Formula & System & Functional & Remark & Unpaired electron count at charge +1 & Unpaired electron count at charge 0 & Unpaired electron count at charge -1 & Local magnetic moment on the Ti atom in charge state 0, within its PAW sphere [μ_B] & Local magnetic moment on the Ti atom in charge state -1, within its PAW sphere [μ_B] \\
\hline
luzonite-type Ga$_{0.75}$Al$_{0.25}$As & Ti atom occupying a Ga lattice site, alloy with ordered site occupancies & DFT (r2SCAN) & the spin is unsure & 0.0 & 1 & 2 & 0.87 & 1.46 \\